Computed values

formula & space group & method & magnitude of the Cr quadrupole coupling constant [MHz] & frequency of the uppermost Cr NQR line [MHz] \\
\hline
CrMo$_{2}$Ta & P4mm, No. 99 & r2SCAN & 3.92 & 1.96 \\